hexagonal Ir$_{3}$Ru$_{4}$ (No. 176) was studied in r2SCAN, where its partial DOS of Ru 4d states at E$_{F}$ per eV and Ru atom equals 0.76 and its partial DOS of Ir 5d states at E$_{F}$ per eV and Ir atom equals 0.66. RbFeBP2O8(OH) (P21/c) was studied in r2SCAN+U, where its elastic stiffness constant C$_{11}$ equals 98.1 GPa, its elastic stiffness constant C$_{12}$ equals 21.6 GPa, its elastic stiffness constant C$_{13}$ equals 39.4 GPa, its elastic stiffness constant C$_{22}$ equals 59.6 GPa, its elastic stiffness constant C$_{23}$ equals 33.1 GPa and its elastic stiffness constant C$_{33}$ equals 126 GPa. Within r2SCAN, hexagonal CSeY$_{2}$ (No. 194) is found to have a shear modulus μ of 72.6 GPa, an E of 177 GPa, a Poisson's ratio (μ) of 0.22, a calculated density of 5.49 g cm⁻³, an incompressibility K of 104 GPa and a universal anisotropy index A^U of 0.02. Within r2SCAN+U, V6O7F5 (P1) is found to have a mean atoms-in-molecules (AIM) charge on V of 2.03 e, a mean atoms-in-molecules (AIM) charge on O of -1.19 e and a mean atoms-in-molecules (AIM) charge on F of -0.78 e. hexagonal Cu$_{3}$Ga$_{3}$Rh (No. 176) was studied in r2SCAN, where its intensity reflection coefficient at 450 nm equals 51 %, its intensity reflection coefficient at 550 nm equals 47 %, its intensity reflection coefficient at 633 nm equals 55 % and its intensity reflection coefficient at 650 nm equals 56 %. Within r2SCAN, cubic Al$_{7}$Mg (No. 225) is found to have a 3p-projected electron count per Al site in the occupied bands of 2.2 and an E$_{F}$-referenced center of mass of the occupied Al 3p partial DOS of -4.22 eV. Within r2SCAN, tetragonal MgRu$_{3}$Sc$_{4}$ (No. 123) is found to have a shear modulus μ of 50.5 GPa, an E of 132 GPa, a Poisson's ratio (μ) of 0.31, a calculated density of 6.02 g cm⁻³, an incompressibility K of 115 GPa and a universal anisotropy index A^U of 0.19. Within r2SCAN, Ba2Pt3Zn5 (Ibam) is found to have a density of states at the Fermi energy including spin-orbit interaction of 0.38 per eV per atom. The 99Ru Mössbauer parameters of rhombohedral F$_{12}$Rb$_{6}$Ru (No. 148) was studied in r2SCAN, where its Ru IS vs. Ru metal equals 0.08 mm/s, its quadrupolar coupling constant at the Ru nucleus equals 0.04 mm/s, its electric field gradient V$_{zz}$ at Ru equals 0.51 ×10²¹ V/m² and its (V$_{xx}$ − V$_{yy}$)/V$_{zz}$ at the Ru site equals 0.00. Within r2SCAN+rVV10, monoclinic Ag$_{3}$Sn$_{4}$Te$_{8}$ (No. 12) is found to have a partial DOS of Ag 4d states at E$_{F}$ per eV and Ag atom of 0.16, a partial DOS of Sn 5s states at E$_{F}$ per eV and Sn atom of 0.17, a partial DOS of Sn 5p states at E$_{F}$ per eV and Sn atom of 0.13, a partial DOS of Te 5s states at E$_{F}$ per eV and Te atom of 0.014 and a partial DOS of Te 5p states at E$_{F}$ per eV and Te atom of 0.47. Within r2SCAN, cubic CoGaSn (No. 216) is found to have a shear modulus μ of 46.8 GPa, an E of 124 GPa, a Poisson's ratio (μ) of 0.33, a calculated density of 8.09 g cm⁻³, an incompressibility K of 121 GPa and a universal anisotropy index A^U of 0.00. trigonal Br$_{6}$CaCsU (No. 163) was studied in r2SCAN+U, where its 5p-projected electron count per Cs site in the occupied bands equals 6.0, its centre of gravity of the occupied Cs 5p states with respect to the top of the valence band equals -8.73 eV, its 6d-projected electron count per U site in the occupied bands equals 1.7, its 5f-projected electron count per U site in the occupied bands equals 3.2, its centre of gravity of the occupied U 5f states with respect to the top of the valence band equals -0.07 eV and its 4p-projected electron count per Br site in the occupied bands equals 5.5. Pt5InP (P4/mmm) was studied in r2SCAN, where its mean imaginary dielectric constant ε₂ due to interband transitions at wavelengths of 800 to 2500 nm equals 34. orthorhombic CrSbO$_{4}$ (chromium antimonate) (No. 65) was studied in r2SCAN+U, where its energy above the ground-state hull equals 10 meV/atom, its calculated density equals 6.09 g cm⁻³ and its formation energy per atom including spin-orbit coupling equals -1.980 eV per atom. Within r2SCAN, orthorhombic LaPd$_{2}$Zn$_{5}$ (No. 71) is found to have a magnitude of C$_{Q}$(Pd) of 41.8 MHz and a highest ν$_{NQR}$(Pd) of 11.6 MHz. monoclinic FO$_{2}$SeTl (No. 11) was studied in r2SCAN+rVV10, where its m$_{e}$*[100] equals 0.43 mₑ, its conduction-band effective mass along b equals 2.7 mₑ and its m$_{e}$* (⊥ ab) equals 4.4 mₑ.